Computed values

Calculations on Ag at a substitutional site in diamond (C) with HSE06 yield a ZPL energy for hole capture by the -1 charge state of 3.37 eV, a relaxation energy for hole capture in charge state -1 of 0.14 eV, an average phonon energy ⟨ħω⟩ for hole trapping at a defect of charge -1 of 101 meV, a Huang–Rhys factor (lower bound) for hole capture in the -1 charge state of 1.4, a classical nonradiative hole-trapping barrier (defect charge -1 before capture) of 18.50 eV and an Eem (radiative h⁺ capture, initial charge -1) of 3.23 eV.

Calculations on the Mo monomer on Co(0001) with a quarter of the first-layer atoms replaced by Zr with transition-state theory on RPBE (remark: not checked against measurements; functionals disagree on its spin; the added element's arrangement is assumed; the prefactor is assumed, and may be tenfold off) yield an atomic exchange rate per path, adatom with surface atom, at 25 °C of 1.6e-11 s⁻¹, an atomic exchange rate per path, adatom with surface atom, at 100 °C of 8.3e-07 s⁻¹, an atomic exchange rate per path, adatom with surface atom, at 250 °C of 0.19 s⁻¹ and an atomic exchange rate per path, adatom with surface atom, at 400 °C of 180 s⁻¹.

Calculations on Ca on In's site in bixbyite In2O3 (Ia-3) (charge 0, spin 1/2, on the In site with 6 O at a mean 2.18 Å, about C1 symmetry) with r²SCAN on HSE06 geometries (remark: a lower, rearranged state exists) yield a summed spin population Σρ(Ca) of 0.00 electrons, a summed spin population Σρ(In) of -0.03 electrons and a summed spin population Σρ(O) of 1.03 electrons.

Calculations on the aqueous oxidation of the Si-Si bond of SiH3-SiH3 (a cluster model of silicon) by H2O2 with NH3 (3 additional explicit water molecules, 1 M preassociated etchant, stepwise oxidation) with ωB97M-V/C-PCM//B3LYP-D4 (remark: this method missed its lab check; the change with temperature is unreliable) yield a base-10 logarithm of the per-bond Eyring rate in s⁻¹ at 80 °C and a pre-associated etchant concentration of 1 mol L⁻¹ of -1.4.

With r²SCAN+rVV10, we obtain for TiO2 in the rutile structure with Al on 1 of the Ti sites and F on 1 of the O sites in 8 formula units (film orientation: (110), in-plane lattice: clamped to SnO2, space group: P1, configuration: lowest in energy found) (remark: not checked against measurements) an effective co-ordination number of titanium of 4.5, a largest Ti displacement magnitude u_max from ideal positions of 0.36 angstrom, a largest O displacement magnitude u_max from ideal positions of 0.18 angstrom and a largest F displacement magnitude u_max from ideal positions of 0.26 angstrom.

With RPBE//rev-vdW-DF2, we obtain for NbI4 (Cmc21) (remark: on a k-mesh that can miss the band edges) a theoretical band gap of 0.47 eV.

Calculations on the gas-phase dissociation AlBr3(OMe2) → AlBr2(OMe2) + Br with ωB97M-V//ωB97X-D3(BJ) (remark: not checked against measurements) yield a bond dissociation energy at 0 K of 4.58 eV.

With r²SCAN on HSE06 geometries, we obtain for a Mn atom occupying a Hf lattice site in m-HfO2 (charge 0, spin 3/2, about C1 symmetry, nucleus: O with 1 Mn at 2.03 Å and 3 Hf at 2.16 to 2.27 Å, 2.03 Å from the atom with the most spin) (remark: in a test radical the isotropic part was over 25% off the all-electron value) a ¹⁷O Fermi contact term of 0.21 MHz and a ¹⁷O dipolar hyperfine coupling T (A∥ = a_iso + 2T) of 1.75 MHz.

Calculations on the Si(CH3)3(OC(CH3)(CHC(CH3)(O)))/Ir(111) adsorption system with detailed balance with unit sticking on rev-vdW-DF2 (remark: this method missed its lab check on binding energies) yield a log10 k_des(200 °C) in s⁻¹ of -2.0, a log10 k_des(300 °C) in s⁻¹ of 2.0 and a log10 k_des(400 °C) in s⁻¹ of 4.8.

With HSE06 on r²SCAN geometries, we obtain for a Zn atom (bonded to 4 O; 3.02 Å from the defect) at an O vacancy holding one H (charge +1; as H on metal; the missing O was bonded to 2 In and 2 Zn; nearest metals Zn at 1.9 Å, In at 2.1 Å, In at 2.5 Å, Zn at 3.0 Å and Ga at 3.4 Å) in amorphous 1:1:2 indium-gallium-zinc oxide (remark: such values missed their lab check; a learned potential made the glass) a C_Q (e²qQ/h) of ⁶⁷Zn of 33.0 MHz.

Calculations on a (001) superlattice of perovskite SrTiO3 and BaZrO3 (2 and 2 cation planes in turn, stress-free, space group Pc) with HSE06 on r²SCAN+rVV10 geometries (remark: not checked against measurements) yield a theoretical band gap of 4.36 eV.

With B2GP-PLYP-D3(BJ)//ωB97X-D3(BJ), we obtain for the gas-phase dissociative electron attachment e⁻ + GaMe3(NH3) → GaMe2(NH3) + CH3⁻ (remark: not checked against measurements) a 0 K thermochemical threshold energy of 3.36 eV.